Mg10Sb2Te7 [Imm2, orthorhombic] / DD-r2SCANH with spin-orbit coupling / DD-r²SCANH direct–fundamental gap difference Eg,dir − Eg: 0.00 eV